Computed values

Within ωB97X-D3(BJ), gaseous Hf(NMe2)3(O2CH)⁺ (doublet, cation of: tris(dimethylamido)(formato)hafnium) is found to have a min ∠N-Hf-O of 83 degrees, a θ_max(N–Hf–O) of 143 degrees and an O–Hf–O angle of 59 degrees.